Computed values

## monoclinic Ca6Sc2N2BiSb3 [C2, no. 5]
PET-OMat-S (machine-learned potential) results
largest normal-mode wavenumber at the simulation cell's Brillouin-zone center: 476.1 cm⁻¹
E_mix (ref. Ca3ScNSb2 and Ca3ScNBi2, both Immm): 0.975 meV atom⁻¹

## tetragonal Lu3ScNb4Si4 [I4mm, no. 107]
PET-MAD-S 1.6 (machine-learned potential) results
largest normal-mode wavenumber at the simulation cell's Brillouin-zone center: 304.9 cm⁻¹
E_mix (ref. ScNbSi and LuNbSi, both P4/nmm): 3.451 meV atom⁻¹

## tetragonal Cu10Zn8InSn [I4/mmm, no. 139]
MACE-MPA-0 (machine-learned potential) results
largest normal-mode wavenumber at the simulation cell's Brillouin-zone center: 201.0 cm⁻¹

## orthorhombic Mg4SbAsN [Cmcm, no. 63]
PET-OMAD-S (machine-learned potential) results
largest normal-mode wavenumber at the simulation cell's Brillouin-zone center: 528.2 cm⁻¹
E_mix (ref. Mg4Sb2N and Mg4As2N, both I4/mmm): 18.31 meV atom⁻¹

## orthorhombic GaAl3SbPAs2 [Amm2, no. 38]
GFN1-xTB (tight binding) results
largest normal-mode wavenumber at the simulation cell's Brillouin-zone center: 387.0 cm⁻¹

## CsBrClF [P63mc]
SevenNet-l3i5+D3(BJ) (machine-learned potential) results
largest normal-mode wavenumber at the simulation cell's Brillouin-zone center: 343.0 cm⁻¹

## monoclinic Zn3CdHg2O6 [Cm, no. 8]
MACE-MPA-0 (machine-learned potential) results
largest normal-mode wavenumber at the simulation cell's Brillouin-zone center: 641.1 cm⁻¹
E_mix (ref. Cd2HgO3 and Zn2HgO3, both R-3m): 15.02 meV atom⁻¹

## orthorhombic CaMgV4O10 [Amm2, no. 38]
PBEsol results
largest normal-mode wavenumber at the simulation cell's Brillouin-zone center: 998.9 cm⁻¹
highest spin magnetic moment among all atomic sites: 0.748 μ_B

## tetragonal Sb2Ga2O4SeS [I4mm, no. 107]
MACE-MPA-0 (machine-learned potential) results
largest normal-mode wavenumber at the simulation cell's Brillouin-zone center: 536.1 cm⁻¹

## monoclinic Y4Sc2O9 [P21/c, no. 14]
PBEsol results
largest normal-mode wavenumber at the simulation cell's Brillouin-zone center: 754.9 cm⁻¹

## BaSrAu4Al2Sn2 [Imma]
MACE-MPA-0 (machine-learned potential) results
largest normal-mode wavenumber at the simulation cell's Brillouin-zone center: 256.8 cm⁻¹
E_mix (ref. BaAu2AlSn and SrAu2AlSn, both P4/nmm): 1.270 meV atom⁻¹

## cubic Ba8As4SeS [F-43m, no. 216]
PET-OMat-S+D3(BJ) (machine-learned potential) results
largest normal-mode wavenumber at the simulation cell's Brillouin-zone center: 162.0 cm⁻¹
E_mix (ref. Ba4As2S and Ba4As2Se, both Fd-3m): 0.825 meV atom⁻¹

## orthorhombic Sr4CrMoO8 [Cmmm, no. 65]
PET-OMat-S (machine-learned potential) results
largest normal-mode wavenumber at the simulation cell's Brillouin-zone center: 859.3 cm⁻¹
E_mix (ref. Sr2MoO4 and Sr2CrO4, both I4/mmm): -81.78 meV atom⁻¹

## rhombohedral BaSrCa2Zr2Ti2O12 [R3m, no. 160]
rigid-ion Morse (force field) results
largest normal-mode wavenumber at the simulation cell's Brillouin-zone center: 1005 cm⁻¹

## Pb2MgCdSn2Se6 [C2]
PET-MAD-S 1.6 (machine-learned potential) results
largest normal-mode wavenumber at the simulation cell's Brillouin-zone center: 200.1 cm⁻¹
E_mix (ref. PbCdSnSe3 and PbMgSnSe3, both Imm2): 0.215 meV atom⁻¹

## orthorhombic MoWPd2Pt2 [Pmm2, no. 25]
EAM (force field) results
largest normal-mode wavenumber at the simulation cell's Brillouin-zone center: 188.8 cm⁻¹
E_mix (ref. MoWPt4 and MoWPd4, both Pmmn): 11.62 meV atom⁻¹